First-principles data

rev-vdW-DF2 run on loss of one H atom from adsorbed CH3CCH to the Co/Si-terminated CoSi2(110) surface, leaving CH2CCH* and H* finished: TS C···H distance (bond cleavage) = 1.73 Å, magnitude of the TS imaginary frequency with the slab atoms held fixed = 788 cm⁻¹, net Bader charge of the adsorbate at the transition state = -1.55 e, ZPVE correction to the forward barrier height = -0.17 eV